First-principles data

compound & symmetry & system & theory & remark & result \\
\hline
cubic Y2O3 & Ia-3 & Ca on Y's site next to N on O's site, charge +2, spin 1, on the Y site with 6 O at a mean 2.28 Å, about C1 symmetry & HSE06 & - & net spin on all the Ca atoms 0.02 electrons; net spin on all the N atoms 1.32 electrons; net spin on all the O atoms 0.62 electrons; net spin on all the Y atoms 0.04 electrons \\
monoclinic ZrO2 & P21/c & Ca on Zr's site next to a vacancy of O, charge -1, spin 1/2, on the O site with 3 Zr at a mean 2.09 Å, about C1 symmetry & PBEsol on HSE06 geometries & - & net spin on all the Ca atoms 0.11 electrons; net spin on all the O atoms 0.29 electrons; net spin on all the Zr atoms 0.60 electrons \\
β-Ga$_{2}$O$_{3}$ & C2/m, No. 12 & (Ga$_{\mathrm{i}}$ + Ca$_{\mathrm{Ga}}$) complex, +1 charge state, spin-1/2, at the Ga site with 6 O neighbors at an average distance of 2.00 Å, near-C1 symmetry & HSE06 & this charge is never the stable one & net spin on all the Ca atoms 0.00 electrons; net spin on all the Ga atoms 0.51 electrons; net spin on all the O atoms 0.49 electrons \\
wurtzite GaN & P63mc & Ca on Ga's site next to Mn on Ga's site, charge +1, spin 1, about Cs symmetry & HSE06 & - & net spin on all the Ca atoms 0.00 electrons; net spin on all the Ga atoms 0.09 electrons; net spin on all the Mn atoms 2.15 electrons; net spin on all the N atoms -0.25 electrons \\
baddeleyite-type HfO$_{2}$ & - & (W$_{\mathrm{Hf}}$ + Ca$_{\mathrm{Hf}}$) complex, defect charge -1, electron spin 1/2, point symmetry ~C1 & DD-PBE0 on HSE06 geometries & - & net spin on all the Ca atoms 0.00 electrons; net spin on all the Hf atoms 0.04 electrons; net spin on all the O atoms 0.22 electrons; net spin on all the W atoms 0.74 electrons \\